Mo on the Si site in 4H-SiC (space group P63mc, No. 186) (4H polytype, charge -1, spin 3/2, on the quasi-cubic site of Si, about Cs symmetry, nucleus: Si with 4 C at 1.85 to 1.91 Å, 3.06 Å from the atom with the most spin, mean of 3 alike) was studied in r2SCAN on HSE06 geometries (remark: the isotropic part lacks core polarization), where its ²⁹Si a_iso equals -18.5 MHz and its anisotropic part b of the silicon-29 hyperfine interaction (where A∥ = a + 2b) equals -0.91 MHz.